Simulation summary

Pa2TcGa (space group Fm-3m, no. 225); HSE06 hybrid DFT; computed band gap 0.00 eV
NiScAlS4 (space group Pnma, no. 62); HSE06+D3; computed band gap 2.36 eV
Sr2LaYFe2Al2O11 (space group P4/mmm); r2SCAN+U; computed band gap 1.49 eV
MgGeO2(OH)2 (space group P21); HSE06+D3; computed band gap 5.41 eV
GeMoO4 (space group Amm2, no. 38); r2SCAN meta-GGA; computed band gap 0.49 eV
HfWC2 (space group P63/mmc, no. 194); r2SCAN meta-GGA; computed band gap 0.00 eV
Sr2Y2Se5 (space group Pnma, no. 62); r2SCAN meta-GGA; computed band gap 1.69 eV
PbF3 (space group Fm-3m, no. 225); HSE06 hybrid DFT; computed band gap 0.00 eV
CoGeS3 (space group C2221, no. 20); HSE06 hybrid DFT; computed band gap 2.76 eV
ordered Cs0.25K0.5Li0.25Ge (space group Pnma, no. 62); HSE06 hybrid DFT; computed band gap 1.85 eV
Ca3DyAlTi3O12 (space group Pc, no. 7); B3LYP (remark: 4f levels left out); computed band gap 4.69 eV
SnMo3SiN5 (space group P-1, no. 2); r2SCAN+rVV10; computed band gap 0.00 eV